r2SCAN+U gives monoclinic BaV₂F₇ in P2₁/c an effective density of states for holes at T = 300 K of 5.9e+20 cm^-3 and a separation of the two highest valence bands in the VBM spin channel of 0.00 eV.
r2SCAN+rVV10 predicts that CsPuBr2Cl6 in P-1 has an effective density of states for holes at T = 300 K of 1.9e+20 cm^-3, a separation of the two highest valence bands in the VBM spin channel of 0.11 eV and an energy separation between the spin-up and spin-down valence-band maxima of 0.06 eV.
r2SCAN+U+rVV10 predicts that monoclinic Na₂TlCrCl₈ in P2/m has an effective density of states for holes at T = 300 K of 4.3e+20 cm^-3, a separation of the two highest valence bands in the VBM spin channel of 0.18 eV and an energy separation between the spin-up and spin-down valence-band maxima of 0.31 eV.
r2SCAN+rVV10 gives monoclinic GdBrCl₂ in C2/m an effective density of states for holes at T = 300 K of 7.4e+19 cm^-3 and a separation of the two highest valence bands in the VBM spin channel of 0.09 eV.
r²SCAN gives monoclinic RbUBS₄ in P2₁/m an effective density of states for holes at T = 300 K of 8.2e+20 cm^-3, a separation of the two highest valence bands in the VBM spin channel of 0.00 eV and an energy separation between the spin-up and spin-down valence-band maxima of 0.56 eV.
r2SCAN+U gives trigonal KLiUBr₆ in P3̄1c an effective density of states for holes at T = 300 K of 1.1e+21 cm^-3, a separation of the two highest valence bands in the VBM spin channel of 0.00 eV and an energy separation between the spin-up and spin-down valence-band maxima of 0.84 eV.
r²SCAN gives monoclinic K₃AmO₄ in P2/c an effective density of states for holes at T = 300 K of 3.3e+20 cm^-3, a separation of the two highest valence bands in the VBM spin channel of 0.00 eV and an energy separation between the spin-up and spin-down valence-band maxima of 1.05 eV.
r2SCAN+rVV10 gives monoclinic CeAg₂Br₈ in C2/m an effective density of states for holes at T = 300 K of 2.7e+20 cm^-3 and a VB1–VB2 splitting of 0.00 eV.
r2SCAN+U+rVV10 gives monoclinic RbMnAuCl₆ in C2 an effective density of states for holes at T = 300 K of 1.4e+21 cm^-3, a separation of the two highest valence bands in the VBM spin channel of 0.06 eV and an energy separation between the spin-up and spin-down valence-band maxima of 0.36 eV.
r2SCAN+U predicts that triclinic Fe₇O₈ in P1̄ has an effective density of states for holes at T = 300 K of 2.9e+20 cm^-3, a separation of the two highest valence bands in the VBM spin channel of 0.07 eV and an energy separation between the spin-up and spin-down valence-band maxima of 0.09 eV.
r2SCAN+rVV10 gives triclinic C₂₄H₂₄CoN₆O₄ in P1̄ an effective density of states for holes at T = 300 K of 5.2e+20 cm^-3, a separation of the two highest valence bands in the VBM spin channel of 0.02 eV and an energy separation between the spin-up and spin-down valence-band maxima of 0.60 eV.
r2SCAN+rVV10 gives monoclinic Rb₂AcUS₄ in P2/m an effective density of states for holes at T = 300 K of 1.7e+20 cm^-3, a separation of the two highest valence bands in the VBM spin channel of 0.06 eV and an energy separation between the spin-up and spin-down valence-band maxima of 2.73 eV.
r2SCAN+U+rVV10 predicts that cubic Cs₂MnPdBr₆ in Fm3̄m has an effective density of states for holes at T = 300 K of 3e+20 cm^-3, a separation of the two highest valence bands in the VBM spin channel of 0.00 eV and an energy separation between the spin-up and spin-down valence-band maxima of 0.33 eV.
r²SCAN gives orthorhombic CdCr₂Se₃S in Imm2 an effective density of states for holes at T = 300 K of 1.5e+20 cm^-3, a separation of the two highest valence bands in the VBM spin channel of 0.00 eV and an energy separation between the spin-up and spin-down valence-band maxima of 0.09 eV.
r²SCAN predicts that monoclinic KMn(CN)₃ in P2₁/c has an effective density of states for holes at T = 300 K of 3.3e+19 cm^-3, a separation of the two highest valence bands in the VBM spin channel of 0.09 eV and an energy separation between the spin-up and spin-down valence-band maxima of 0.79 eV.
r2SCAN+U+rVV10 predicts that rhombohedral Rb₂KCrI₆ in R3̄ has an effective density of states for holes at T = 300 K of 6.1e+19 cm^-3, a separation of the two highest valence bands in the VBM spin channel of 0.02 eV and an energy separation between the spin-up and spin-down valence-band maxima of 0.07 eV.
r²SCAN gives apatite-type NaSr₃Gd(PO₄)₃F an effective density of states for holes at T = 300 K of 1.4e+21 cm^-3, a separation of the two highest valence bands in the VBM spin channel of 0.00 eV and an energy separation between the spin-up and spin-down valence-band maxima of 0.02 eV.
r2SCAN+U+rVV10 gives Tl6CoCl8 in R-3m an effective density of states for holes at T = 300 K of 1.6e+19 cm^-3, a separation of the two highest valence bands in the VBM spin channel of 0.00 eV and an energy separation between the spin-up and spin-down valence-band maxima of 0.11 eV.
r2SCAN+rVV10 predicts that Co(C2H8N2)(C2O4) in P-1 has an effective density of states for holes at T = 300 K of 3e+21 cm^-3 and a separation of the two highest valence bands in the VBM spin channel of 0.03 eV.
r2SCAN+U+rVV10 gives jokokuite (MnSO₄·5H₂O) an effective density of states for holes at T = 300 K of 5.2e+20 cm^-3, a separation of the two highest valence bands in the VBM spin channel of 0.25 eV and an energy separation between the spin-up and spin-down valence-band maxima of 1.85 eV.
r2SCAN+rVV10 predicts that monoclinic Ba₂Np₃S₈ in C2/m has an effective density of states for holes at T = 300 K of 4.9e+20 cm^-3, a separation of the two highest valence bands in the VBM spin channel of 0.00 eV and an energy separation between the spin-up and spin-down valence-band maxima of 0.77 eV.
r²SCAN predicts that monoclinic LiEuSiO₄ in P2₁/c has an effective density of states for holes at T = 300 K of 1.5e+21 cm^-3, a separation of the two highest valence bands in the VBM spin channel of 0.00 eV and an energy separation between the spin-up and spin-down valence-band maxima of 0.49 eV.
r²SCAN predicts that Na2ScNpS4 in P2/m has an effective density of states for holes at T = 300 K of 8.6e+19 cm^-3, a separation of the two highest valence bands in the VBM spin channel of 0.27 eV and an energy separation between the spin-up and spin-down valence-band maxima of 2.16 eV.
r2SCAN+U predicts that monoclinic Bi₂InCrO₆ in P2₁/c has an effective density of states for holes at T = 300 K of 6.7e+19 cm^-3, a separation of the two highest valence bands in the VBM spin channel of 0.13 eV and an energy separation between the spin-up and spin-down valence-band maxima of 0.59 eV.
r2SCAN+rVV10 gives rhombohedral Na₃CmCl₆ in R3 an effective density of states for holes at T = 300 K of 1.5e+20 cm^-3, a separation of the two highest valence bands in the VBM spin channel of 0.00 eV and an energy separation between the spin-up and spin-down valence-band maxima of 0.60 eV.
r2SCAN+U+rVV10 predicts that trigonal CeMnI₆ in P3̄1m has an effective density of states for holes at T = 300 K of 6.4e+19 cm^-3, a separation of the two highest valence bands in the VBM spin channel of 0.03 eV and an energy separation between the spin-up and spin-down valence-band maxima of 0.02 eV.
r2SCAN+rVV10 predicts that triclinic C₄H₆N₁₄Ni in P1̄ has an effective density of states for holes at T = 300 K of 3.2e+20 cm^-3, a separation of the two highest valence bands in the VBM spin channel of 0.08 eV and an energy separation between the spin-up and spin-down valence-band maxima of 0.33 eV.
r2SCAN+U predicts that MgNiCo3O8 in R-3m has an effective density of states for holes at T = 300 K of 1.6e+20 cm^-3, a separation of the two highest valence bands in the VBM spin channel of 0.49 eV and an energy separation between the spin-up and spin-down valence-band maxima of 0.48 eV.
r2SCAN+U+rVV10 gives rhombohedral Na₂LiVBr₆ in R3 an effective density of states for holes at T = 300 K of 5.1e+20 cm^-3, a separation of the two highest valence bands in the VBM spin channel of 0.01 eV and an energy separation between the spin-up and spin-down valence-band maxima of 0.29 eV.
r2SCAN+rVV10 predicts that monoclinic Rb₂LiPa₂Se₆ in C2/m has an effective density of states for holes at T = 300 K of 1.1e+21 cm^-3, a separation of the two highest valence bands in the VBM spin channel of 1.63 eV and an energy separation between the spin-up and spin-down valence-band maxima of 1.66 eV.
r2SCAN+U predicts that triclinic MgV₄O₁₀·4H₂O in P1̄ has an effective density of states for holes at T = 300 K of 1.9e+20 cm^-3, a separation of the two highest valence bands in the VBM spin channel of 0.08 eV and an energy separation between the spin-up and spin-down valence-band maxima of 1.98 eV.
r2SCAN+U+rVV10 gives RbTlNiCl6 in P312 an effective density of states for holes at T = 300 K of 5.6e+20 cm^-3, a separation of the two highest valence bands in the VBM spin channel of 0.00 eV and an energy separation between the spin-up and spin-down valence-band maxima of 0.24 eV.